PBEsol gives tetragonal In2GaP2Sb (No. 119) (at 1 GPa) a cell volume per atom of 26 Å^3/atom.
HSE06 gives rhombohedral palladium silver oxide PdAgO2 (No. 166) a computed bandgap of 0.0 eV.
PBEsol gives triclinic zirconium titanium vanadium oxide ZrTiV2O8 (No. 1) a formation enthalpy of -2.8 eV atom⁻¹.
r2SCAN gives trigonal Sn2GeSe3 (No. 156) (+1.6% biaxial strain in the (11-20) plane, other dimensions held) a strain energy per atom of 3.087 meV atom⁻¹ and a mean in-plane normal stress in the tension-positive convention of 1.118 GPa.
HSE06 gives orthorhombic cobalt boride CoB (No. 62) (-1.6% biaxial strain in the (001) plane) a minimum optical phonon frequency ω_min at the Γ point (imaginary modes negative) of 206.5 1/cm.
HSE06+D3(BJ) gives OsOI2 (Immm) a formation enthalpy of -0.5 eV atom⁻¹.
rSCAN predicts that cubic Sr2Si (Fm-3m) (+1.6% biaxial strain in the (001) plane, other dimensions held) has a computed Eg^dir of 0.475 eV.
SG4 gives hexagonal La2Cl3I3 (No. 174) (remark: doubtful: it includes the strain energy of another functional's geometry) a formation enthalpy of -2.0 eV atom⁻¹.
r2SCANh predicts that trigonal rubidium lanthanum lead fluoride RbLaPbF6 (No. 143) (on the lattice of CsLaPbF6) has a computed bandgap of 6.4 eV.
PBEsol predicts that orthorhombic Hf-Cr compound Hf5Cr (No. 65) (on the lattice of Ti5Cr) has a minimum optical phonon frequency ω_min at the Γ point (imaginary modes negative) of -97.51 1/cm.
r2SCAN predicts that orthorhombic lead cadmium tin telluride PbCdSnTe3 (No. 44) has a minimum optical phonon frequency ω_min at the Γ point (imaginary modes negative) of -43.04 1/cm.
r2SCAN gives Heusler Co2FeIn (Fm-3m) a D(E) averaged from about 0.2 eV below to about 0.2 eV above EF of 0.677 states/eV per atom, a mean carrier speed at the Fermi energy of 3.595 10⁵ m/s, a spin polarisation near the Fermi level of -50.44 % and a highest spin magnetic moment among all atomic sites of 3.066 μ_B.
r2SCAN+D3(BJ)-ATM gives triclinic ruthenium arsenide RuAs4 (No. 2) a formation enthalpy of -0.3 eV atom⁻¹.
rVV10 predicts that alpha-PbO (P4/nmm) (+1.6% uniaxial strain along [100]) has a strain energy per atom of 0.058 meV atom⁻¹ and a σ_uniaxial (tensile > 0) of 0.060 GPa.
HSE06 gives cubic Zr-Pd compound Zr3Pd (No. 223) a computed bandgap of 0.0 eV.
r2SCAN predicts that rhombohedral lead germanide PbGe7 (No. 146) has a D(E) averaged from about 0.2 eV below to about 0.2 eV above EF of 0.239 states/eV per atom.